Computed values

Task: estimate the DFT-r2SCAN result for Hf₆CuIn₂ [P6̄2m, No. 189].
Answer: E_f -0.18 eV/atom